Calculated properties

| crystal | space group | system | theory | remark | result | experiment |
|---|---|---|---|---|---|---|
| Li3SbO4 | No. 215 | - | PBE | - | lowest q = 0 optical phonon frequency ν_opt (minus sign if imaginary) -189.2 cm⁻¹; one-third of the trace of the high-frequency dielectric tensor 2.131; mean long-wavelength refractive index 1.460; birefringence (ne − no) 0.000 | - |
| TaP | I41md | - | PBEsol | - | lowest q = 0 optical phonon frequency ν_opt (minus sign if imaginary) 144.0 cm⁻¹ | - |
| GeSe | - | sheet | PBE | - | lowest q = 0 optical phonon frequency ν_opt (minus sign if imaginary) 73.49 cm⁻¹ | - |
| GaMnSe2I | No. 10 | - | MACE-MPA-0 (machine-learned potential) | not the ground state | lowest q = 0 optical phonon frequency ν_opt (minus sign if imaginary) 20.58 cm⁻¹ | - |
| hexagonal GaP | - | - | r2SCAN+D3(BJ)-ATM | - | lowest q = 0 optical phonon frequency ν_opt (minus sign if imaginary) 81.02 cm⁻¹; one-third of the trace of the high-frequency dielectric tensor 9.147; mean long-wavelength refractive index 3.024 | GaP (F-43m): refractive index = 3.31 (typical value); GaP (cubic, F-43m): electronic permittivity = 9.11 |
| tetragonal AgI | - | under biaxial strain of +3% in the (001) plane | PBE+D3 | - | lowest q = 0 optical phonon frequency ν_opt (minus sign if imaginary) -32.44 cm⁻¹ | - |
| GeSi3 | P-4m2 | +1% biaxial strain in the (100) plane | GFN1-xTB (tight binding) | - | lowest q = 0 optical phonon frequency ν_opt (minus sign if imaginary) 103.7 cm⁻¹ | - |
| SnMgCSe | No. 160 | uniaxial strain ε = -0.8% along [11-20] | MACE-MPA-0 (machine-learned potential) | - | lowest q = 0 optical phonon frequency ν_opt (minus sign if imaginary) 89.87 cm⁻¹ | - |
| InBa2SbO6 | No. 123 | - | PET-MAD-S 1.6 (machine-learned potential) | - | lowest q = 0 optical phonon frequency ν_opt (minus sign if imaginary) 86.68 cm⁻¹ | - |
| Al3Co | No. 221 | under uniaxial strain of +3% in the [111] direction, other dimensions fixed | PBE | - | lowest q = 0 optical phonon frequency ν_opt (minus sign if imaginary) 105.0 cm⁻¹ | - |
| GaInN2 | No. 156 | - | PET-MAD-S 1.6 (machine-learned potential) | - | lowest q = 0 optical phonon frequency ν_opt (minus sign if imaginary) 111.5 cm⁻¹ | - |
| fluorite-type CoSi2 | Fm-3m | -2.25% biaxial strain in the (110) plane, other dimensions held | PET-MAD-S 1.6 (machine-learned potential) | - | lowest q = 0 optical phonon frequency ν_opt (minus sign if imaginary) 330.4 cm⁻¹ | - |
| Zr4HfC2O3 | No. 166 | - | SevenNet-0 (machine-learned potential) | - | lowest q = 0 optical phonon frequency ν_opt (minus sign if imaginary) 34.82 cm⁻¹ | - |
| Ti2TaNi3Ge3 | Amm2 | - | PET-OMat-S (machine-learned potential) | - | lowest q = 0 optical phonon frequency ν_opt (minus sign if imaginary) 80.49 cm⁻¹ | - |
| BiAsO4 | No. 82 | - | MACE-MPA-0 (machine-learned potential) | - | lowest q = 0 optical phonon frequency ν_opt (minus sign if imaginary) 42.84 cm⁻¹ | - |
| Pd2GeSi | No. 11 | - | MACE-MPA-0 (machine-learned potential) | - | lowest q = 0 optical phonon frequency ν_opt (minus sign if imaginary) 81.33 cm⁻¹ | - |